Simulation summary

## GaAlSbBi (P3m1), +1.5% biaxial strain in the (0001) plane
PET-OMat-S (machine-learned potential) results
atomic volume: 32.6 Å³/atom

## FeRu3PtNi3 (P-4m2, #115)
PET-OMat-S (machine-learned potential) results
atomic volume: 12.7 Å³/atom

## Hf6ZrN7 (C2/m, #12), +1.6% biaxial strain in the (001) plane
r2SCAN results
atomic volume: 11.8 Å³/atom

## SrGeCl4 (P4/nmm, #129)
HSE06@PBE results
calculated direct band gap: 4.220 eV